Within r2SCAN+rVV10, Y3RhTe (space group P21/m) is found to have a density of states at the Fermi level with spin-orbit coupling of 0.67 per eV per atom.